DFT results

With harmonic transition-state theory on RPBE//rev-vdW-DF2, we obtain for H2O2* dissociation into OOH* + H* on the Rh(111) surface at an acac coverage of 1.9 nm⁻² (1.57 nm² cell, acac: acetylacetonate) (remark: an adsorbed state may be short-lived; only an estimate, as no saddle converged; may be too fast, as any rise to the separated fragments isn't counted; a reactant or product has no intact minimum; further bonds break past the saddle) a log10 of the forward rate constant in s⁻¹ (200 °C) of 6.3, a log10 of the forward rate constant in s⁻¹ (300 °C) of 7.5 and a log10 of the forward rate constant in s⁻¹ (400 °C) of 8.3.

Calculations on CH2CC* → CH2* + C2* on Al-terminated Ni2Al3(10-11) with harmonic transition-state theory on r2SCAN+rVV10//rev-vdW-DF2 (remark: the same calculation in rev-vdW-DF2 missed its lab check on barriers) yield a log10 of the forward rate constant in s⁻¹ (200 °C) of 0.0, a log10 of the forward rate constant in s⁻¹ (300 °C) of 2.3, a log10 of the forward rate constant in s⁻¹ (400 °C) of 3.9 and a log10 of the backward rate constant in s⁻¹ (300 °C, per site at unit coverages) of 4.3.

Calculations on the loss of one Cl atom from adsorbed MoOCl3 to the Mo(321) surface, leaving MoOCl2* and Cl* with harmonic transition-state theory on RPBE//rev-vdW-DF2 (remark: it probably has a faster way to split; no saddle, as the path falls straight to the products) yield a log10 of the forward rate constant in s⁻¹ (200 °C) of 11.5, a log10 of the forward rate constant in s⁻¹ (300 °C) of 11.7 and a log10 of the backward rate constant in s⁻¹ (300 °C, per site at unit coverages) of 3.6.

With harmonic transition-state theory on optB88-vdW//rev-vdW-DF2, we obtain for the surface reaction Ru(cyclo[CCHCHCHCH])(C2H5)(CO)2_ads → Ru(C2H5)(CO)2_ads + cyclo[CCHCHCHCH]_ads on Ru(10-11) (remark: the same calculation in rev-vdW-DF2 missed its lab check on barriers; a ligand is bound by another atom than usual; an adsorbate's ring lies on the surface, and has nearly left its metal) a log10 of the forward rate constant in s⁻¹ (200 °C) of 5.5, a log10 of the forward rate constant in s⁻¹ (300 °C) of 7.1 and a log10 of the forward rate constant in s⁻¹ (400 °C) of 8.2.

With harmonic transition-state theory on r2SCAN+rVV10//rev-vdW-DF2, we obtain for the reaction Co(tmeda)Cl2* + O* → Co(CH3N(CH3)CH2CHN(CH3)CH3)Cl2* + OH* on Co(0001) (tmeda: tetramethylethylenediamine) (remark: the same calculation in rev-vdW-DF2 missed its lab check on barriers; a bond is so stretched that an adsorbate may be little more than its pieces; its magnetic state may differ from rev-vdW-DF2's; the barrier may be far too high, as the path may not begin at the reactant's lowest pose; further bonds break past the saddle) a log10 of the forward rate constant in s⁻¹ (200 °C, per site at unit coverages) of -13.5, a log10 of the forward rate constant in s⁻¹ (300 °C, per site at unit coverages) of -8.5 and a log10 of the forward rate constant in s⁻¹ (400 °C, per site at unit coverages) of -5.0.

With harmonic transition-state theory on optB88-vdW//rev-vdW-DF2, we obtain for the loss of one O atom from adsorbed CHC(O)O to the Ir(100) surface, leaving CHCO* and O* (remark: the same calculation in rev-vdW-DF2 missed its lab check on barriers; no saddle was found on the path) a log10 of the forward rate constant in s⁻¹ (200 °C) of 9.0, a log10 of the forward rate constant in s⁻¹ (300 °C) of 10.0, a log10 of the forward rate constant in s⁻¹ (400 °C) of 10.8 and a log10 of the backward rate constant in s⁻¹ (300 °C, per site at unit coverages) of 9.8.

With harmonic transition-state theory on RPBE//rev-vdW-DF2, we obtain for the reaction Al(acac)Cl2* → Al(acac)Cl* + Cl* on Al/Cu-terminated η2-CuAl(001) (axes b < c < a) (acac: acetylacetonate) (remark: the saddle has no imaginary mode on a rigid slab) a log10 of the forward rate constant in s⁻¹ (200 °C) of 12.3, a log10 of the forward rate constant in s⁻¹ (300 °C) of 12.3, a log10 of the forward rate constant in s⁻¹ (400 °C) of 12.3, a log10 of the backward rate constant in s⁻¹ (300 °C, per site at unit coverages) of 7.7 and a log10 of the reaction probability per collision from the gas (300 °C) of -3.1.

With harmonic transition-state theory on rev-vdW-DF2, we obtain for the surface reaction CCHCC_ads → CCCC_ads + H_ads on RuAl(110), Al/Ru termination (remark: this method missed its lab check on barriers) a log10 of the forward rate constant in s⁻¹ (200 °C) of 2.6, a log10 of the forward rate constant in s⁻¹ (300 °C) of 4.4, a log10 of the forward rate constant in s⁻¹ (400 °C) of 5.7 and a log10 of the backward rate constant in s⁻¹ (300 °C, per site at unit coverages) of 5.0.

With harmonic transition-state theory on r2SCAN+rVV10//rev-vdW-DF2, we obtain for SiF3CH3_ad → CH3_ad + SiF3_ad on NiSi(010) (Ni/Si-term., b < a < c) (remark: the same calculation in rev-vdW-DF2 missed its lab check on barriers; only an estimate, as no saddle converged) a log10 of the forward rate constant in s⁻¹ (200 °C) of 1.9, a log10 of the forward rate constant in s⁻¹ (300 °C) of 3.5, a log10 of the forward rate constant in s⁻¹ (400 °C) of 4.6, a log10 of the backward rate constant in s⁻¹ (300 °C, per site at unit coverages) of -3.2 and a log10 of the reaction probability per collision from the gas (300 °C) of -9.3.

Calculations on the reaction Al(Me-amd)(C2H5)2* → Al(Me-amd)(C2H5)* + C2H5* on Al/Cu-terminated θ-CuAl2(101) (Me-amd: N,N'-dimethylacetamidinate) with harmonic transition-state theory on rev-vdW-DF2 (remark: this method missed its lab check on barriers) yield a log10 of the forward rate constant in s⁻¹ (200 °C) of 9.3, a log10 of the forward rate constant in s⁻¹ (300 °C) of 9.8, a log10 of the forward rate constant in s⁻¹ (400 °C) of 10.2, a log10 of the backward rate constant in s⁻¹ (300 °C, per site at unit coverages) of 6.6 and a log10 of the reaction probability per collision from the gas (300 °C) of 0.0.

Calculations on the reaction Ni(Cp)* → Ni(cyclo[CCHCHCHCH])* + H* on Al-terminated NiAl(100) with harmonic transition-state theory on rev-vdW-DF2 (remark: this method missed its lab check on barriers) yield a log10 of the forward rate constant in s⁻¹ (200 °C) of -0.9, a log10 of the forward rate constant in s⁻¹ (300 °C) of 1.4, a log10 of the forward rate constant in s⁻¹ (400 °C) of 3.1 and a log10 of the backward rate constant in s⁻¹ (300 °C, per site at unit coverages) of 1.6.

With harmonic transition-state theory on optB88-vdW//rev-vdW-DF2, we obtain for the reaction H2* + O* → OH* + H* on Si-terminated Mo3Si(110) precovered with 14.8 Si per nm² (1.35 nm² cell) (remark: the same calculation in rev-vdW-DF2 missed its lab check on clean surfaces' barriers; the surface itself rearranges; the layer has a lower arrangement that the search missed; the barrier may be too high, as the path starts above the reactants' lowest state; a lower path, on which other bonds change too, may exist) a log10 of the forward rate constant in s⁻¹ (200 °C, per site at unit coverages) of -12.6, a log10 of the forward rate constant in s⁻¹ (300 °C, per site at unit coverages) of -8.9, a log10 of the forward rate constant in s⁻¹ (400 °C, per site at unit coverages) of -6.2 and a log10 of the backward rate constant in s⁻¹ (300 °C, per site at unit coverages) of -2.2.

Calculations on the surface step HI_ads → H_ads + I_ads on D0_23-ZrAl3(110) (Al-terminated) with harmonic transition-state theory on rev-vdW-DF2 (remark: this method missed its lab check on barriers) yield a log10 of the forward rate constant in s⁻¹ (200 °C) of 12.3, a log10 of the forward rate constant in s⁻¹ (300 °C) of 12.3, a log10 of the forward rate constant in s⁻¹ (400 °C) of 12.3, a log10 of the backward rate constant in s⁻¹ (300 °C, per site at unit coverages) of -3.2 and a log10 of the reaction probability per collision from the gas (300 °C) of 0.0.

With harmonic transition-state theory on optB88-vdW//rev-vdW-DF2, we obtain for the reaction HfBr* + H* → Hf* + HBr* on Si-terminated HfSi(210) (axes b < c < a) (remark: the same calculation in rev-vdW-DF2 missed its lab check on barriers; no saddle, and the path may rise further) a log10 of the forward rate constant in s⁻¹ (200 °C, per site at unit coverages) of -14.0, a log10 of the forward rate constant in s⁻¹ (300 °C, per site at unit coverages) of -9.0, a log10 of the forward rate constant in s⁻¹ (400 °C, per site at unit coverages) of -5.5 and a log10 of the backward rate constant in s⁻¹ (300 °C, per site at unit coverages) of 11.9.

With harmonic transition-state theory on r2SCAN+rVV10//rev-vdW-DF2, we obtain for the reaction Ti(N(CH3)2)3(Cp)* → Ti(CH3NCH2)(N(CH3)2)2(Cp)* + H* on Si-terminated C54-TiSi2(111) precovered with 2.8 (Cp) per nm² (in-plane cell area 1.82 nm²) (remark: the same calculation in rev-vdW-DF2 missed its lab check on clean surfaces' barriers; may be too fast, as any rise to the separated fragments isn't counted) a log10 of the forward rate constant in s⁻¹ (200 °C) of 0.9, a log10 of the forward rate constant in s⁻¹ (300 °C) of 2.7, a log10 of the forward rate constant in s⁻¹ (400 °C) of 4.0 and a log10 of the reaction probability per collision from the gas (300 °C, if the layer doesn't block it) of -9.2.

With harmonic transition-state theory on r2SCAN+rVV10//rev-vdW-DF2, we obtain for the surface step Hf(NH)Br4* + H* → Hf(NH)Br3* + HBr* on the Hf/N-terminated (100) face of HfN (remark: the same calculation in rev-vdW-DF2 missed its lab check on barriers; a much lower path may exist; the path's real top is probably higher; only an estimate, as no saddle converged; a reactant or product has no intact minimum) a log10 of the forward rate constant in s⁻¹ (200 °C, per site at unit coverages) of -15.2, a log10 of the forward rate constant in s⁻¹ (300 °C, per site at unit coverages) of -10.2 and a log10 of the forward rate constant in s⁻¹ (400 °C, per site at unit coverages) of -6.7.

With harmonic transition-state theory on RPBE//rev-vdW-DF2, we obtain for SiHCl3* dissociation into SiCl3* and H* on the Si-terminated (112) surface of tetragonal WSi2 with 6.4 preadsorbed Br atoms per nm² (in-plane cell area 1.24 nm²) (remark: the surface itself rearranges; the layer has a lower arrangement that the search missed; the barrier may be too high, as the path starts above the reactants' lowest state; the layer rearranges into a higher form than its reference, and a lower one may exist; may be too fast, as any rise to the separated fragments isn't counted; the reactant is unbound in this method, so this means little) a log10 of the forward rate constant in s⁻¹ (200 °C) of -15.1, a log10 of the forward rate constant in s⁻¹ (300 °C) of -10.4 and a log10 of the forward rate constant in s⁻¹ (400 °C) of -7.1.

Calculations on the CoI* → Co* + I* step on the (110) surface of CoSi2 with mixed Co/Si termination with harmonic transition-state theory on RPBE//rev-vdW-DF2 yield a log10 of the forward rate constant in s⁻¹ (200 °C) of 9.6, a log10 of the forward rate constant in s⁻¹ (300 °C) of 10.0, a log10 of the forward rate constant in s⁻¹ (400 °C) of 10.3 and a log10 of the backward rate constant in s⁻¹ (300 °C, per site at unit coverages) of 8.5.